Computed values

OH-terminated amorphous SiO₂ (4.1 OH nm⁻²), reaction O-H* + MoF6 → O-MoF5* + HF at a full inhibitor layer of trimethoxy(propyl)silane (bound by Si(nPr)(OMe)3 + H* → SiC5H13O2* + CH4O; 2.8 per nm²), less one molecule per cell,, 1.45 nm² cell by r2SCAN+rVV10 (remark: not checked against measurements; one patch of a glass that a learned potential made; the slab has a lower form) -> energy of the transition state with respect to the separated reactants 0.36 eV, E_a from the adsorbed state 0.93 eV, energy of the adsorbed products relative to the separated reactants -0.10 eV, ΔE_r for non-interacting reactants going to non-interacting products -0.12 eV